Task: estimate the r2SCAN+D3(BJ) result for La2Y2O (P4/mmm).
Answer: DOS near EF (about ±0.4 eV) 0.907 states/eV per atom

Q: What does DFT-r2SCAN give for HfZr2Rh6Ga3 (Immm, orthorhombic) (under 5 GPa pressure)?
A: The DOS near EF (about ±0.4 eV) is 0.281 states/eV per atom.